Computed values

[DFT-r2SCAN] amorphous InGaZnO_x (In/Ga/Zn molar ratio 1/2/1), 18 In atoms, sample 6, generated by quenching, no defect introduced (remark: such values missed their lab check, which had only other elements; a learned potential made the glass): average magnitude of the ¹¹⁵In quadrupole coupling constant C_Q over all In atoms = 217 MHz, mean absolute ¹¹⁵In quadrupolar coupling constant C_Q over the 8 sites coordinated by 5 O atoms = 221 MHz, mean absolute ¹¹⁵In quadrupolar coupling constant C_Q over the 9 sites coordinated by 6 O atoms = 218 MHz
[DFT-r2SCAN] amorphous ternary oxide containing indium and gallium in a mole ratio of 1 to 5, 12 In atoms, sample 4, generated by quenching, no defect introduced (remark: such values missed their lab check, which had only other elements; a learned potential made the glass): average magnitude of the ¹¹⁵In quadrupole coupling constant C_Q over all In atoms = 178 MHz, mean absolute ¹¹⁵In quadrupolar coupling constant C_Q over the 4 sites coordinated by 5 O atoms = 164 MHz, mean absolute ¹¹⁵In quadrupolar coupling constant C_Q over the 8 sites coordinated by 6 O atoms = 185 MHz
[HSE06 on r²SCAN geometries] amorphous InGaZnO_x (In/Ga/Zn molar ratio 1/1/2), 18 In atoms, sample 8, generated by quenching, no defect introduced (remark: such values missed their lab check, which had only other elements; a learned potential made the glass): average magnitude of the ¹¹⁵In quadrupole coupling constant C_Q over all In atoms = 217 MHz, mean absolute ¹¹⁵In quadrupolar coupling constant C_Q over the 8 sites coordinated by 5 O atoms = 225 MHz, mean absolute ¹¹⁵In quadrupolar coupling constant C_Q over the 8 sites coordinated by 6 O atoms = 181 MHz
[DFT-r2SCAN] amorphous In-Ga-Zn oxide (In:Ga:Zn = 5:1:6), 30 In atoms, defect-free, quenched sample 7 (remark: such values missed their lab check, which had only other elements; a learned potential made the glass): average magnitude of the ¹¹⁵In quadrupole coupling constant C_Q over all In atoms = 192 MHz, mean absolute ¹¹⁵In quadrupolar coupling constant C_Q over the 15 sites coordinated by 5 O atoms = 210 MHz, mean absolute ¹¹⁵In quadrupolar coupling constant C_Q over the 13 sites coordinated by 6 O atoms = 170 MHz
[HSE06 on r²SCAN geometries] amorphous InGaZnO_x (In/Ga/Zn molar ratio 3/2/1), 36 In atoms, sample 7, generated by quenching, no defect introduced (remark: such values missed their lab check, which had only other elements; a learned potential made the glass): average magnitude of the ¹¹⁵In quadrupole coupling constant C_Q over all In atoms = 206 MHz, mean absolute ¹¹⁵In quadrupolar coupling constant C_Q over the 13 sites coordinated by 5 O atoms = 268 MHz, mean absolute ¹¹⁵In quadrupolar coupling constant C_Q over the 22 sites coordinated by 6 O atoms = 171 MHz
[HSE06 on r²SCAN geometries] amorphous InGaZnO_x (In/Ga/Zn molar ratio 10/1/1), 60 In atoms, sample 7, generated by quenching, no defect introduced (remark: such values missed their lab check, which had only other elements; a learned potential made the glass): average magnitude of the ¹¹⁵In quadrupole coupling constant C_Q over all In atoms = 225 MHz, mean absolute ¹¹⁵In quadrupolar coupling constant C_Q over the 31 sites coordinated by 5 O atoms = 229 MHz, mean absolute ¹¹⁵In quadrupolar coupling constant C_Q over the 29 sites coordinated by 6 O atoms = 220 MHz